With DFT (PBEsol), we obtain for ordered Zr0.2Ti0.8N (Immm, #71) an electronic density of states near the Fermi level (within about 0.2 eV) of 0.397 states/eV per atom.

Calculations on NiCuSe2S2 (P2/m, #10) with PET-OMat-S (machine-learned potential) (remark: without LO-TO splitting) yield a highest Γ-point phonon frequency of 393 cm⁻¹.